Calculated properties

tetragonal TiPdAl2 (P4/mmm, No. 123) was studied in r²SCAN, where its DOS at EF equals 0.50 per eV per atom. tetragonal TaNbCrMn (P4mm, No. 99) was studied in r²SCAN, where its DOS at EF equals 0.46 per eV per atom.